Computed values

Within TPSS, LaThZn (No. 46) (remark: doubtful: it includes the strain energy of another functional's geometry) is found to have a formation energy of -0.11 eV per atom.

Within PET-OMAD-S (machine-learned potential), a germanium-for-indium substitution in InSb (indium antimonide) (No. 156) (1 out of 18) is found to have a substitution energy of 0.56 eV.

A nanosheet of RuPd₄AlI₂ (No. 139) (1 ML) was studied in GGA-PBE, where its density of states within about 0.2 eV of the Fermi level equals 0.841 states/eV per atom.

Within GGA-PBEsol, PbCdSSe (No. 160) is found to have a lattice constant a of 4.077 Å and a lattice constant c of 19.93 Å.

Within GGA-PBEsol, the (001) surface of Cu3Al2 (C2/m) (10.3 Å film) is found to have a density of states within about 0.2 eV of the Fermi level of 0.319 states/eV per atom.

A thin (110)-oriented layer of Na₂HgO₂ (~7 Å thick) was studied in HSE, where its computed band gap equals 3.39 eV.

Within PBE+D3, GaAlNP (Cm) is found to have a computed band gap of 0.17 eV.

A neutral tin vacancy defect in Ag₆ZnSn (No. 25) (cell size N_atoms = 32) was studied in GGA-PBEsol, where its density of states within about 0.4 eV of the Fermi level equals 0.292 states/eV per atom.

rutile tin dioxide(100) (No. 136) (9.6-Å-thick slab) was studied in PET-OMat-S+D3(BJ) (machine-learned potential), where its surface energy equals 1.44 J/m².

Within GGA-PBE, Pb₂RuSnO₆ (No. 87) is found to have a density of states within about 0.4 eV of the Fermi level of 0.369 states/eV per atom, a spin polarisation near the Fermi level of -69.87 % and a largest spin moment on one atom of 1.357 μB.

Within GGA-PBEsol, the (110) surface of B2 HfRu (Pm-3m) (6.8 Å film) is found to have a density of states within about 0.2 eV of the Fermi level of 0.641 states/eV per atom.

Within r²SCAN, the (110) surface of YScN2 (P4/mmm) (7.0 Å film) is found to have a computed band gap of 0.50 eV.

InNbO4 (P2/c) was studied in SevenNet-l3i5+D3(BJ) (machine-learned potential), where its formation energy equals -2.21 eV per atom.

CsKNaAlH₆ (No. 216) was studied in PBEsol+D3(BJ), where its bulk modulus equals 31 GPa.

Within r²SCAN, Bi substituting for Pb in SnPbS2 (P4/mmm) (1 in 8) is found to have a lattice constant a of 4.169 Å, a lattice constant c of 5.895 Å, a mean distance from the doped site to its 6 nearest neighbours of 2.879 Å and a change in volume per atom of -0.299 %.

Within GGA-PBE, the (001) surface of RuO2 (P42/mnm) (6.2 Å film) is found to have a work function of 4.44 eV. Experimentally, RuO2 (tetragonal, P42/mnm) has a work function of 5.2 eV.

Within GGA-PBEsol, the (110) surface of Hf3TiC2N2 (P4mm) (11.4 Å film) is found to have a work function of 3.12 eV.

Within HSE, Si substituting for Ti in HfZr2TiO8 (Pm) (1 in 4) is found to have a computed widest gap near the Fermi level of 3.826 eV and a computed gap between filled and empty levels of 3.826 eV.

InAl2As3 (Imm2) was studied in GGA-PBE, where its lattice constant a equals 4.151 Å, its lattice constant b equals 12.45 Å and its lattice constant c equals 5.875 Å.

A neutral Zr vacancy (4-fold site) in Zr3GeO8 (I-42m) (24-atom cell) was studied in GGA-PBEsol, where its net spin moment of the cell equals 4 μB and its largest spin moment on one atom equals 0.547 μB.

Within GGA-PBEsol, a neutral magnesium vacancy defect in MgCN₂ (magnesium cyanamide) (No. 166) (32-atom supercell, referenced to the pure elements) is found to have a formation energy of 6.81 eV.

Within LDA (VWN), a nanosheet of 2H-molybdenum ditelluride (2-layer stack) (remark: doubtful) is found to have a hole mass (harmonic mean over directions) of 7.407 m_e.

WSiC₂(112̄0) (No. 156) (6.2-Å-thick slab) was studied in GGA-PBEsol, where its mean distance to the nearest neighbour equals 1.881 Å, its distance between the film's outermost nuclei equals 4.911 Å and its shortest distance between two atoms equals 1.797 Å.

Within GGA-PBEsol, the (110) surface of KInS2 (I-42d) (10.1 Å film) is found to have a computed smallest direct gap of 2.169 eV.